Simulation summary

1. monoclinic HfO2 (P21/c), C on O's site next to Nb on Hf's site, charge +2, spin 1/2, on the O site with 3 Hf at a mean 2.08 Å, about C1 symmetry, nucleus: Nb with 6 O at 1.99 to 2.19 Å and 1 C at 2.02 Å, part of the defect, 2.02 Å from the atom with the most spin: DD-PBE0 on HSE06 geometries (remark: transition-metal guests' couplings missed their lab check; the orbital term is left out, and may be large) anisotropic hyperfine constant b of ⁹³Nb (A∥ = a + 2b) -14.0 MHz